When Ba2CoPtO6 (Amm2) is calculated with r2SCAN+U, the density is 7.49 g/cm³, the energy above competing phases is 72 meV/atom and the states at Fermi level is 0.48 per eV per atom.